Computed values

GGA-PBEsol predicts that Mg₂LaTaO₆ in R3 (remark: doubtful) has a conduction-band effective mass of 2.44 mₑ. HSE predicts that YFeCd₅ in P4/mmm (remark: not the ground state; doubtful: the run may have ended in a false, metastable or unconverged electronic or spin state) has a density of electronic states g(E) within roughly 0.4 eV on either side of the Fermi level of 0.487 states/eV per atom and a largest on-site spin moment of 3.317 Bohr magnetons. MS0 predicts that MoAu₈ in I4/mmm (remark: doubtful: it includes the strain energy of another functional's geometry) has a formation enthalpy of 0.1 eV/atom. rVV10 predicts that tungstia in P6/mmm has a calculated bandgap of 0.0 eV. In experiments on WO3 (P21/c), the band gap is 2.7 eV (n-type).